- amorphous In2O3, O atom (bonded to 3 In; 3.57 Å from the defect) at interstitial H (charge +1; as a hydroxyl; nearest metals In at 2.5 Å, In at 2.5 Å, In at 2.6 Å, In at 2.7 Å and In at 2.8 Å): DFT (r2SCAN) (remark: such values missed their lab check; a learned potential made the glass) ¹⁷O quadrupole coupling C_Q (eQV_zz/h) 4.75 MHz, electric-field-gradient (EFG) asymmetry η 0.49